First-principles data

When tetragonal ordered GaP0.5Sb0.5 (P-4m2) (+1.5% biaxial strain in the (001) plane, other dimensions held) is calculated with PBE+D4, the energy relative to the unstrained structure is 4.856 meV per atom and the avg. in-plane stress (+ = tension) is 2.027 GPa.
When CuPt-type In0.5Ga0.5P (-1.2% biaxial strain in the (10-10) plane) is calculated with PET-OMat-S+D3(BJ) (machine-learned potential), the energy relative to the unstrained structure is 2.791 meV per atom and the avg. in-plane stress (+ = tension) is -1.662 GPa.
We ran PBE+D3(BJ) on monoclinic WReS2Se2 (Pm) (+4.5% biaxial strain in the (001) plane, other dimensions held) and found that its energy relative to the unstrained structure is 36.48 meV per atom and its avg. in-plane stress (+ = tension) is 6.704 GPa.
We ran Tersoff (force field) on SiC (P63mc) (+1% biaxial strain in the (0001) plane) and found that its energy relative to the unstrained structure is 3.753 meV per atom and its avg. in-plane stress (+ = tension) is 5.703 GPa.
When tetragonal PtS (P4_2/mmc) (+2% biaxial strain in the (001) plane) is calculated with GFN1-xTB (tight binding) (remark: doubtful: it relaxed to a cell whose proportions differ from the given one's by over 8%), the energy relative to the unstrained structure is 3.598 meV per atom and the avg. in-plane stress (+ = tension) is 1.586 GPa.
When K4PbI6 (Pbam) (+3% uniaxial strain along [001]) is calculated with LDA, the energy relative to the unstrained structure is 2.441 meV per atom and the applied uniaxial stress (σ > 0 for tension) is 0.693 GPa.
We ran r²SCAN on rhombohedral In3Ga2P2As3 (R3m) (+1% biaxial strain in the (0001) plane, other dimensions held) and found that its energy relative to the unstrained structure is 2.442 meV per atom and its avg. in-plane stress (+ = tension) is 1.513 GPa.
We ran GGA-PBE on monoclinic Hf5C2N3 (C2/m) (-4.5% biaxial strain in the (001) plane, other dimensions held) (remark: doubtful) and found that its energy relative to the unstrained structure is 112.4 meV per atom.
When monoclinic LaY3Pt4Bi4 (Cm) (-1.2% biaxial strain in the (001) plane) is calculated with PET-OMAD-S (machine-learned potential), the energy relative to the unstrained structure is 3.574 meV per atom and the avg. in-plane stress (+ = tension) is -1.926 GPa.
When Ba2CuTeO6 (I4/mmm) (+3% biaxial strain in the (110) plane, other dimensions held) is calculated with MACE-MPA-0 (machine-learned potential) (remark: doubtful: it relaxed to a cell whose proportions differ from the given one's by over 8%), the energy relative to the unstrained structure is 13.46 meV per atom and the avg. in-plane stress (+ = tension) is 4.517 GPa.
We ran MACE-MPA-0 (machine-learned potential) on monoclinic NaLiTi2O4 (C2/m) (+2% biaxial strain in the (001) plane) and found that its energy relative to the unstrained structure is 6.496 meV per atom and its avg. in-plane stress (+ = tension) is 4.877 GPa.
We ran rigid-ion Morse (force field) on monoclinic ordered Ge0.25Si0.75O2 (C2/m) (-1% biaxial strain in the (100) plane) and found that its energy relative to the unstrained structure is 3.266 meV per atom and its avg. in-plane stress (+ = tension) is -6.151 GPa.
When orthorhombic ordered Ga0.25In0.75Sb (Amm2) (+3.6% uniaxial strain along [010], other dimensions held) is calculated with GGA-PBEsol, the energy relative to the unstrained structure is 9.916 meV per atom and the applied uniaxial stress (σ > 0 for tension) is 2.609 GPa.
When orthorhombic ordered Ga0.75Al0.25N (Pmc2_1) (+3% uniaxial strain along [100]) is calculated with GFN1-xTB (tight binding), the energy relative to the unstrained structure is 5.021 meV per atom and the applied uniaxial stress (σ > 0 for tension) is 4.158 GPa.
We ran vdW-DF-C09 on SnMoS4 (P-6m2) (+2.4% biaxial strain in the (0001) plane, other dimensions held) and found that its energy relative to the unstrained structure is 15.90 meV per atom and its avg. in-plane stress (+ = tension) is 5.209 GPa.
When cubic CuCd (Pm-3m) (+1.5% biaxial strain in the (001) plane, other dimensions held) is calculated with PET-OMat-S (machine-learned potential), the energy relative to the unstrained structure is 3.859 meV per atom and the avg. in-plane stress (+ = tension) is 2.441 GPa.
When cubic BaSnO3 (Pm-3m) (+1% uniaxial strain along [001]) is calculated with rigid-ion Morse (force field), the energy relative to the unstrained structure is 0.909 meV per atom and the applied uniaxial stress (σ > 0 for tension) is 2.049 GPa.
When cubic Ni7Au (Fm-3m) (+3% shear strain between [110] and [001]) is calculated with EAM (force field), the energy relative to the unstrained structure is 3.282 meV per atom and the shear stress τ is 3.002 GPa.
We ran PET-OMat-S (machine-learned potential) on rhombohedral NaCrSe2 (R-3m) (+4.5% shear strain between [0001] and [1-100]) and found that its energy relative to the unstrained structure is 3.335 meV per atom and its shear stress τ is 1.146 GPa.
When tetragonal CaCu2O2 (I4_1/amd) (-1.6% uniaxial strain along [110]) is calculated with MACE-MPA-0 (machine-learned potential), the energy relative to the unstrained structure is 0.676 meV per atom and the applied uniaxial stress (σ > 0 for tension) is -1.003 GPa.
When trigonal Mg2PBr (P3m1) (-2.4% biaxial strain in the (0001) plane) is calculated with SevenNet-l3i5 (machine-learned potential), the energy relative to the unstrained structure is 10.09 meV per atom and the avg. in-plane stress (+ = tension) is -2.974 GPa.
When monoclinic ordered Ge0.3Si0.7 (Cm) (+1.5% shear strain between [001] and [010]) is calculated with LDA, the energy relative to the unstrained structure is 0.789 meV per atom and the shear stress τ is 0.823 GPa.
We ran GGA-PBE on orthorhombic GaAlAsSb (Pmm2) (+2% uniaxial strain along [100], other dimensions held) and found that its energy relative to the unstrained structure is 3.326 meV per atom and its applied uniaxial stress (σ > 0 for tension) is 2.044 GPa.
We ran GGA-PBEsol on monoclinic ordered InP0.5As0.5 (Cm) (+1.6% biaxial strain in the (001) plane) and found that its energy relative to the unstrained structure is 5.033 meV per atom and its avg. in-plane stress (+ = tension) is 1.886 GPa.
When monoclinic HfSnGe4Si2O16 (Cm) (-3% biaxial strain in the (100) plane) is calculated with r²SCAN, the energy relative to the unstrained structure is 31.98 meV per atom and the avg. in-plane stress (+ = tension) is -17.38 GPa.
When trigonal Te (P3_121) (+1.5% biaxial strain in the (10-10) plane, other dimensions held) is calculated with PBEsol+D3, the energy relative to the unstrained structure is 4.786 meV per atom and the avg. in-plane stress (+ = tension) is 1.666 GPa.
We ran MACE-MPA-0 (machine-learned potential) on tetragonal AgCd2CCl (P4/mmm) (+1.5% shear strain between [100] and [001]) and found that its energy relative to the unstrained structure is 0.192 meV per atom and its shear stress τ is 0.212 GPa.
We ran PET-OMat-S (machine-learned potential) on hexagonal Na2MgSn (P6_3/mmc) (+3% biaxial strain in the (0001) plane) and found that its energy relative to the unstrained structure is 10.74 meV per atom and its avg. in-plane stress (+ = tension) is 1.905 GPa.
When a sheet of W2MoS3Se3 (+1.2% uniaxial strain in its plane, at right angles to a shortest lattice vector) is calculated with GGA-PBEsol, the energy relative to the unstrained structure is 1.548 meV per atom and the 2D uniaxial stress σ (positive in tension) is 1.505 N/m.
When sphalerite (ZnS) (-2% uniaxial strain along [111]) is calculated with LDA, the energy relative to the unstrained structure is 3.360 meV per atom.
When monoclinic ordered Ga0.5Al0.5N (Cm) (+1.2% biaxial strain in the (001) plane) is calculated with SevenNet-l3i5 (machine-learned potential), the energy relative to the unstrained structure is 3.351 meV per atom and the avg. in-plane stress (+ = tension) is 3.954 GPa.
We ran SevenNet-0 (machine-learned potential) on In5AlP6 (Pm) (-0.5% biaxial strain in the (001) plane) and found that its energy relative to the unstrained structure is 0.441 meV per atom and its avg. in-plane stress (+ = tension) is -0.561 GPa.